DFT results

(110)-oriented AlIr3V2 surface in P4/mmm, #123, 3.9 Å film by r2SCAN -> density of states within about 0.2 eV of the Fermi level 1.037 states/eV per atom
Mg2MnS6Sc2, (110)-oriented film, about 10 Å thick (on the ordered crystal's own axes), with Te for the outermost S by HISS -> ionization energy 6.4 eV
ordered Mg0.5Zn0.5Ga3 in P4/mmm, #123, Ga-site Al (Al_Ga) (next to 8 Ga, 2 Mg and 2 Zn), 1 in 24 by PBEsol -> density of states within about 0.4 eV of the Fermi level 0.365 states/eV per atom
Se4V3 in P6_3/m, #176 by PBEsol+DMFT -> largest lasting moment of a d shell in the paramagnet 0.577 μB, largest instantaneous moment of a d shell 1.947 μB, mass enhancement of the quasiparticles 1.643
(11-20)-oriented AgAu6Sn8 surface in R-3, #148, 8.1 Å film by N12 (remark: doubtful) -> density of states within about 0.2 eV of the Fermi level 0.416 states/eV per atom
Al4NP3 in R3m, #160, P-site Si (Si_P) (site 3 of 3), 1 in 12 by HSE06 (remark: doubtful: it includes the strain energy of another functional's geometry) -> substitution energy 2.9 eV
(010)-oriented ordered Ga0.5Al0.5P0.25Sb0.75 surface in Cm, #8, 6.3 Å film by PBEsol -> surface energy 0.6 J/m2
BiLaTe in Pnma, #62 by r²SCAN+SOC -> hole mass (harmonic mean over directions) 0.416 m_e
O6Ti2Zr in C2, #5, neutral missing Zr atom (V_Zr), 36-atom cell by r2SCAN -> net spin moment of the cell 2 μB, largest spin moment on one atom 0.460 μB
BaCoMnP2, (100)-oriented film, about 8 Å thick, with Cu for the outermost Mn by r2SCAN (remark: doubtful) -> density of states within about 0.2 eV of the Fermi level 0.439 states/eV per atom, spin polarisation near the Fermi level -36.89 %, largest spin moment on one atom 2.985 μB
copper(II) aluminate spinel, neutral missing O atom (V_O), 28-atom cell, from the pure elements by PBEsol -> defect formation energy 3.4 eV
Al2CuMo in P4/mmm, #123, neutral Mo on the Cu site (Mo_Cu), 32-atom cell by HSE06 -> density of states within about 0.4 eV of the Fermi level 0.286 states/eV per atom, spin polarisation near the Fermi level 24.53 %, largest spin moment on one atom 0.751 μB
Cs2CuAuI6 in I4/mmm, (100) surface, 4.0 Å film by HSE06 -> theoretical smallest direct gap 1.182 eV
CaS5Sn2 in Pmmn, #59, two-dimensional crystal, 3 layers by HISS -> electron affinity 4.7 eV
AsIn7N3P3 in Cm, #8, P-site C (C_P) (site 1 of 3), 1 in 6 by r2SCAN -> lattice constant a 12.92 Å, lattice constant b 3.802 Å, lattice constant c 11.73 Å, mean distance from the doped site to its 4 nearest neighbours 2.219 Å, change in volume per atom -3.194 %
InSbTe3 in Pnma, #62 by BEEF-vdW -> mean electron mass 0.28 m_e